non-crystalline In-Ga oxide of metal composition In:Ga = 1:2, Ga atom (bonded to 5 O; to 6 O without the defect; 3.65 Å from the defect) at interstitial H (charge -1; as a hydroxyl; nearest metals In at 2.6 Å, In at 2.7 Å, Ga at 2.9 Å, Ga at 3.0 Å and Ga at 3.2 Å) by LAK on r²SCAN geometries (remark: such values missed their lab check; a learned potential made the glass; metals trap two of the electrons, and in HSE06 such forms are almost never as stable as charge +1; includes a lasting rearrangement of the glass) => quadrupole interaction constant C_Q of the ⁷¹Ga nucleus -16.4 MHz
amorphous phase of InGaZnO4 (270 K/ps quench), Ga atom (bonded to 4 O; 2.78 Å from the defect) at interstitial H (charge -1; as a hydroxyl; nearest metals Ga at 2.2 Å, Ga at 2.3 Å, Ga at 2.6 Å, Zn at 2.7 Å and Ga at 2.8 Å) by HSE06 on r²SCAN geometries (remark: such values missed their lab check; a learned potential made the glass; metals trap two of the electrons, and in HSE06 such forms are almost never as stable as charge +1; includes a lasting rearrangement of the glass) => quadrupole interaction constant C_Q of the ⁷¹Ga nucleus 28.4 MHz